Task: estimate the G0W0+BSE result for a sheet of Mo2S2SeTe.
Answer: exciton binding energy (lowest direct state) 0.479 eV and E_opt (first bright exciton) 1.665 eV

Task: estimate the HSE06+BSE result for CdBH5 (C2/c) (on the lattice of ZnBH5).
Answer: exciton binding energy (lowest direct state) 0.582 eV and index of refraction n at a wavelength of 589 nm accounting for electron-hole attraction 2.138